Computed values

formula, theory, remark, result
Si0.37B0.34P0.29O1.98 glass, r²SCAN+rVV10, a learned potential made the glass; this method failed its lab check; its conductivities tend to be low, harmonic (Allen-Feldman) thermal conductivity at 100 K 0.369 W m-1 K-1; harmonic (Allen-Feldman) thermal conductivity at 150 K 0.506 W m-1 K-1; harmonic (Allen-Feldman) thermal conductivity at 200 K 0.606 W m-1 K-1; harmonic (Allen-Feldman) thermal conductivity at 250 K 0.682 W m-1 K-1; harmonic (Allen-Feldman) thermal conductivity at 400 K 0.825 W m-1 K-1; harmonic (Allen-Feldman) thermal conductivity at 500 K 0.882 W m-1 K-1
Se0.36Ge0.32Sb0.32 glass, r²SCAN+rVV10, a learned potential made the glass; this method failed its lab check; its conductivities tend to be low, harmonic (Allen-Feldman) thermal conductivity at 600 K 0.174 W m-1 K-1
Si0.79Al0.11Zn0.1O1.84 glass, r²SCAN+rVV10, a learned potential made the glass; the cells have voids; this method failed its lab check; its conductivities tend to be low, harmonic (Allen-Feldman) thermal conductivity at 100 K 0.435 W m-1 K-1; harmonic (Allen-Feldman) thermal conductivity at 150 K 0.598 W m-1 K-1; harmonic (Allen-Feldman) thermal conductivity at 200 K 0.712 W m-1 K-1; harmonic (Allen-Feldman) thermal conductivity at 250 K 0.796 W m-1 K-1; harmonic (Allen-Feldman) thermal conductivity at 400 K 0.945 W m-1 K-1; harmonic (Allen-Feldman) thermal conductivity at 500 K 1.00 W m-1 K-1
Ti0.59Al0.18Zr0.18Si0.05O1.91 glass, r²SCAN+rVV10, a learned potential made the glass; this method failed its lab check; its conductivities tend to be low, harmonic (Allen-Feldman) thermal conductivity at 100 K 0.494 W m-1 K-1; harmonic (Allen-Feldman) thermal conductivity at 150 K 0.731 W m-1 K-1; harmonic (Allen-Feldman) thermal conductivity at 200 K 0.908 W m-1 K-1; harmonic (Allen-Feldman) thermal conductivity at 250 K 1.04 W m-1 K-1; harmonic (Allen-Feldman) thermal conductivity at 400 K 1.25 W m-1 K-1; harmonic (Allen-Feldman) thermal conductivity at 500 K 1.31 W m-1 K-1
Se0.57Ge0.17Si0.14Te0.12 glass, r²SCAN+rVV10, a learned potential made the glass; this method failed its lab check; its conductivities tend to be low, harmonic (Allen-Feldman) thermal conductivity at 600 K 0.133 W m-1 K-1
amorphous As18Sb11Sn8Se63, r²SCAN+rVV10, a learned potential made the glass; this method failed its lab check; its conductivities tend to be low, harmonic (Allen-Feldman) thermal conductivity at 100 K 0.137 W m-1 K-1; harmonic (Allen-Feldman) thermal conductivity at 150 K 0.146 W m-1 K-1; harmonic (Allen-Feldman) thermal conductivity at 200 K 0.150 W m-1 K-1; harmonic (Allen-Feldman) thermal conductivity at 250 K 0.152 W m-1 K-1; harmonic (Allen-Feldman) thermal conductivity at 400 K 0.154 W m-1 K-1; harmonic (Allen-Feldman) thermal conductivity at 500 K 0.154 W m-1 K-1
In0.47Hf0.27Sn0.19W0.07O1.84 glass, r²SCAN+rVV10, a learned potential made the glass; this method failed its lab check; its conductivities tend to be low, harmonic (Allen-Feldman) thermal conductivity at 600 K 0.875 W m-1 K-1
Sn0.67Al0.33O1.83 glass, r²SCAN+rVV10, a learned potential made the glass; this method failed its lab check; its conductivities tend to be low, harmonic (Allen-Feldman) thermal conductivity at 600 K 1.05 W m-1 K-1
Al0.79Ti0.21O1.6 glass, r²SCAN+rVV10, a learned potential made the glass; this method failed its lab check; its conductivities tend to be low, harmonic (Allen-Feldman) thermal conductivity at 600 K 1.79 W m-1 K-1
Se0.51Ge0.35Sb0.14 glass, r²SCAN+rVV10, a learned potential made the glass; this method failed its lab check; its conductivities tend to be low, harmonic (Allen-Feldman) thermal conductivity at 600 K 0.177 W m-1 K-1
amorphous Si66N34 at 2.551 g/cm³, r²SCAN+rVV10, a learned potential made the glass; this method failed its lab check; its conductivities tend to be low, harmonic (Allen-Feldman) thermal conductivity at 100 K 0.431 W m-1 K-1; harmonic (Allen-Feldman) thermal conductivity at 150 K 0.628 W m-1 K-1; harmonic (Allen-Feldman) thermal conductivity at 200 K 0.757 W m-1 K-1; harmonic (Allen-Feldman) thermal conductivity at 250 K 0.842 W m-1 K-1; harmonic (Allen-Feldman) thermal conductivity at 400 K 0.968 W m-1 K-1; harmonic (Allen-Feldman) thermal conductivity at 500 K 1.01 W m-1 K-1
"silicon-nitrogen-hydrogen glass (83 at.% Si, 7 at.% N and 10 at.% H, ρ = 2.344 g/cm³)", r²SCAN+rVV10, a learned potential made the glass; this method failed its lab check; its conductivities tend to be low, harmonic (Allen-Feldman) thermal conductivity at 100 K 0.413 W m-1 K-1; harmonic (Allen-Feldman) thermal conductivity at 150 K 0.544 W m-1 K-1; harmonic (Allen-Feldman) thermal conductivity at 200 K 0.620 W m-1 K-1; harmonic (Allen-Feldman) thermal conductivity at 250 K 0.665 W m-1 K-1; harmonic (Allen-Feldman) thermal conductivity at 400 K 0.725 W m-1 K-1; harmonic (Allen-Feldman) thermal conductivity at 500 K 0.742 W m-1 K-1
Se0.39S0.33Ge0.28 glass, r²SCAN+rVV10, a learned potential made the glass; this method failed its lab check; its conductivities tend to be low, harmonic (Allen-Feldman) thermal conductivity at 600 K 0.145 W m-1 K-1
amorphous Hf79Ti12Zr9 oxide, r²SCAN+rVV10, a learned potential made the glass; this method failed its lab check; its conductivities tend to be low, harmonic (Allen-Feldman) thermal conductivity at 600 K 1.08 W m-1 K-1
SiO2-CaO-MgO-Na2O-Li2O glass (molar ratio 57.5:18.3:9.9:11:3.3), r²SCAN+rVV10, a learned potential made the glass; this method failed its lab check; its conductivities tend to be low, harmonic (Allen-Feldman) thermal conductivity at 600 K 0.965 W m-1 K-1
amorphous Al70Si25Zr5 oxide, r²SCAN+rVV10, a learned potential made the glass; this method failed its lab check; its conductivities tend to be low, harmonic (Allen-Feldman) thermal conductivity at 600 K 1.46 W m-1 K-1